First-principles data

crystal; case; functional; remark; result
Pt(CH3)2(cod)(g) + GeH4(g) → PtH(CH3)(cod)(g) + GeH3CH3(g); cod: 1,5-cyclooctadiene; ωB97X-D3(BJ); -; "S(products) − S(reactants) at 298 K and 1 bar 26.4 J/(mol K); ZPE contribution to the enthalpy of reaction 2.8 kJ/mol"
gas-phase abstraction reaction of TaCl5 with GeH3 to give TaCl4 and GeH3Cl; -; ωB97X-D3(BJ); -; "S(products) − S(reactants) at 298 K and 1 bar 18.6 J/(mol K); ZPE contribution to the enthalpy of reaction 7.2 kJ/mol"
protonolysis reaction W(OH)2Cl4(g) + H2O(g) → W(OH)3Cl3(g) + HCl(g); -; ωB97X-D3(BJ); -; "S(products) − S(reactants) at 298 K and 1 bar -0.9 J/(mol K); ZPE contribution to the enthalpy of reaction -5.9 kJ/mol"
gas-phase protolytic ligand exchange between MoBr4 and (CH3)3CNH2 forming Mo((CH3)3CNH)Br3 and HBr; -; ωB97X-D3(BJ); -; "S(products) − S(reactants) at 298 K and 1 bar -8.7 J/(mol K); ZPE contribution to the enthalpy of reaction -13.4 kJ/mol"
protonolysis reaction WH2Cl3(g) + H2(g) → WH3Cl2(g) + HCl(g); -; ωB97X-D3(BJ); a structure keeps a stray imaginary mode; "S(products) − S(reactants) at 298 K and 1 bar 14.6 J/(mol K); ZPE contribution to the enthalpy of reaction 7.3 kJ/mol"
gas-phase protolysis ScCp2Cl + CH3OH → Sc(CH3O)Cp2 + HCl; -; ωB97X-D3(BJ); -; "S(products) − S(reactants) at 298 K and 1 bar -22.1 J/(mol K); ZPE contribution to the enthalpy of reaction -13.0 kJ/mol"
gas-phase silyl group transfer between IrCl3 and SiHCl3 producing Ir(SiCl3)Cl2 and HCl; -; ωB97X-D3(BJ); -; "S(products) − S(reactants) at 298 K and 1 bar -27.1 J/(mol K); ZPE contribution to the enthalpy of reaction -5.5 kJ/mol"
gas-phase reaction Ir(hfac)(CO)2 + CH3CH2I → Ir(C2H5)(hfac)I(CO)2; hfac: hexafluoroacetylacetonate; ωB97X-D3(BJ); the path may end in a higher isomer of the product; "S(products) − S(reactants) at 298 K and 1 bar -190.4 J/(mol K); ZPE contribution to the enthalpy of reaction 4.2 kJ/mol"
gas-phase reaction TiCpF3 → TiCpF2 + F; -; PBE0-D3(BJ); -; reaction entropy at a temperature of 298 K and a pressure of 1 bar 145 J/(mol K)
gas-phase reaction Hf(CH3O)3Cp + Si(OH)(NH2)3 → Hf(OSi(NH2)3)(CH3O)3 + CpH; "second reactant: a molecular model of a silanol on nitride; surface modeled: silicon nitride"; ωB97X-D3(BJ); the new group bends back onto the metal, which a surface may not allow; S(products) − S(reactants) at 298 K and 1 bar -9.9 J/(mol K)
metathesis reaction WBr5 + Al(CH3)2Cl → WBr4Cl + Al(CH3)2Br in the gas phase; -; ωB97X-D3(BJ); -; "S(products) − S(reactants) at 298 K and 1 bar 1.2 J/(mol K); ZPE contribution to the enthalpy of reaction 0.5 kJ/mol"
metathesis reaction TiH2Cl2 + SiH4 → TiH3Cl + SiH3Cl in the gas phase; -; ωB97X-D3(BJ); -; "S(products) − S(reactants) at 298 K and 1 bar 8.7 J/(mol K); ZPE contribution to the enthalpy of reaction -2.7 kJ/mol"
gas-phase addition of N2H4 to W((CH3)3CN)2(N(CH3)2)2 giving W((CH3)3CNH)((CH3)3CN)(N(CH3)2)2(NH2NH); -; ωB97X-D3(BJ); -; "S(products) − S(reactants) at 298 K and 1 bar -197.0 J/(mol K); ZPE contribution to the enthalpy of reaction 8.2 kJ/mol"
metathesis reaction NiCl2 + SiH2Cl2 → NiHCl + SiHCl3 in the gas phase; -; ωB97X-D3(BJ); -; "S(products) − S(reactants) at 298 K and 1 bar 11.1 J/(mol K); ZPE contribution to the enthalpy of reaction -6.9 kJ/mol"
metathesis reaction SiHCl3 + In(CH3)3 → SiHCl2CH3 + In(CH3)2Cl in the gas phase; -; ωB97X-D3(BJ); -; "S(products) − S(reactants) at 298 K and 1 bar -1.5 J/(mol K); ZPE contribution to the enthalpy of reaction 5.0 kJ/mol"
metathesis reaction BH2Br + SiH4 → BH3 + SiH3Br in the gas phase; -; ωB97X-D3(BJ); -; "S(products) − S(reactants) at 298 K and 1 bar 0.2 J/(mol K); ZPE contribution to the enthalpy of reaction 0.3 kJ/mol"
metathesis reaction SnCl2 + SiF4 → SnClF + SiClF3 in the gas phase; -; ωB97X-D3(BJ); -; "S(products) − S(reactants) at 298 K and 1 bar 18.2 J/(mol K); ZPE contribution to the enthalpy of reaction -1.8 kJ/mol"
the gas-phase protolysis HfF4 + CH3CH2OH → Hf(CH3CH2O)F3 + HF; -; ωB97X-D3(BJ); -; "S(products) − S(reactants) at 298 K and 1 bar 2.9 J/(mol K); ZPE contribution to the enthalpy of reaction -6.5 kJ/mol"
RhCl(PF3) + HBr → RhHBrCl(PF3) (gas phase, oxidative addition); -; ωB97X-D3(BJ); -; "S(products) − S(reactants) at 298 K and 1 bar -149.2 J/(mol K); ZPE contribution to the enthalpy of reaction 10.3 kJ/mol"
gas-phase reaction Ru(tmm)(CO)2 + C6H5OH → RuH(OC6H5)(tmm)(CO)2; "second reactant: a molecular model of a phenolic hydroxyl; surface modeled: an oxidised carbon mask, or a resist; tmm: trimethylenemethane"; ωB97X-D3(BJ); "a species has a lower, rearranged form; a species is a high-lying triplet, not what would really form"; "S(products) − S(reactants) at 298 K and 1 bar -151.1 J/(mol K); ZPE contribution to the enthalpy of reaction -15.9 kJ/mol"
gas-phase reaction of (η5-C5H5)In with PH3 to form In(PH2) and C5H6; -; ωB97X-D3(BJ); -; "S(products) − S(reactants) at 298 K and 1 bar 35.0 J/(mol K); ZPE contribution to the enthalpy of reaction 4.4 kJ/mol"
gas-phase protolysis Sc(MeCp)3 + CH3OH → Sc(CH3O)(MeCp)2 + MeCpH; MeCpH: 1-methylcyclopentadiene; ωB97X-D3(BJ); -; "S(products) − S(reactants) at 298 K and 1 bar 52.2 J/(mol K); ZPE contribution to the enthalpy of reaction -4.8 kJ/mol"
VOCl3 + SiCl2 → VO(SiCl3)Cl2 (insertion, gas phase); -; ωB97X-D3(BJ); a species has a lower, rearranged form; "S(products) − S(reactants) at 298 K and 1 bar -163.0 J/(mol K); ZPE contribution to the enthalpy of reaction 4.9 kJ/mol"
ligand-exchange channel of the gas-phase RuCl2(CO)3 + SiH3N(CH3)2 reaction leading to Ru(N(CH3)2)Cl(CO)3 + SiH3Cl; -; ωB97X-D3(BJ); -; "S(products) − S(reactants) at 298 K and 1 bar -25.4 J/(mol K); ZPE contribution to the enthalpy of reaction 1.4 kJ/mol"